Simulation summary

| Formula | Case | Theory | Remark | Result |
|---|---|---|---|---|
| thermally driven Ir ALD on the (111) face of iridium with Ir[MeC(NMe)2](CO)2, O2 and H2 dosed in that order | doses: 10 Pa for 2 s then 100 Pa for 10 s then 100 Pa for 10 s, with 5 s purges, Me-amd: N,N'-dimethylacetamidinate | a mean-field microkinetic model on RPBE//rev-vdW-DF2 (worse than guessing on published processes) | this model missed its lab check; the model has no sink for the precursor's carbon, so any that stays limits growth; etching; that may be false, as this functional puts deposition too far uphill; etching may be this functional's error | net growth per cycle (GPC) of Ir at 100 °C -39 atoms/nm²; net growth per cycle (GPC) of Ir at 200 °C -1300 atoms/nm²; net growth per cycle (GPC) of Ir at 300 °C -12000 atoms/nm²; net growth per cycle (GPC) of Ir at 400 °C -49000 atoms/nm² |
| thermal ALD of IrSi on Si-terminated IrSi(011) (axes b < a < c) from Ir(acac)(CO)2, then SiCl4, then H2 | doses: 10 Pa for 2 s then 100 Pa for 10 s then 100 Pa for 10 s, with 5 s purges, acac: acetylacetonate | a mean-field microkinetic model on r²SCAN+rVV10//rev-vdW-DF2 (worse than guessing on published processes) | this model missed its lab check; growth from the precursor alone may be false; the precursor already loosens a ligand as it lands; the model has no sink for the precursor's carbon, so any that stays limits growth; saturation is unsure, as dense layers rebuild the surface; no growth of IrSi, with solid SiO2 favoured; that may be false, as this functional puts deposition too far uphill; not yet steady | net growth per cycle (GPC) of Ir at 200 °C 0.00 atoms/nm²; net growth per cycle (GPC) of Si at 200 °C 0.00 atoms/nm² |